At the HSE06 level, Sc₂SrBaTe₆ [Cm] (remark: doubtful: it includes the strain energy of another functional's geometry) shows an E_mix (ref. BaScTe₃ and SrScTe₃, both C2/m) of -0.792 meV atom⁻¹.